formula  system  theory  remark  result
thermal ALD of NiSi on Ni/Si-terminated NiSi(111) from Ni(CH2CHCH2)Cp, then Si2H6  doses: 10 Pa for 2 s then 100 Pa for 10 s, with 5 s purges  a mean-field microkinetic model on rev-vdW-DF2 (worse than guessing on published processes)  this model missed its lab check; the model has no sink for the precursor's carbon, so any that stays limits growth; no growth of NiSi, with solid SiC favoured; that may be false, as this functional puts deposition too far uphill; not yet steady  net Ni deposition per ALD cycle at 400 °C 0.00 atoms/nm²; net Si deposition per ALD cycle at 400 °C 0.00 atoms/nm²
thermal ALD cycle NiCl2/purge/HI/purge/H2/purge for Ni growth on Ni(111)  doses: 10 Pa for 2 s then 100 Pa for 10 s then 100 Pa for 10 s, with 5 s purges  a mean-field microkinetic model on optB88-vdW//rev-vdW-DF2 (worse than guessing on published processes)  this model missed its lab check; growth may be false or begin too cold, as the functionals may put it too far downhill; etching; etching may be this functional's error  net Ni deposition per ALD cycle at 400 °C -8.2 atoms/nm²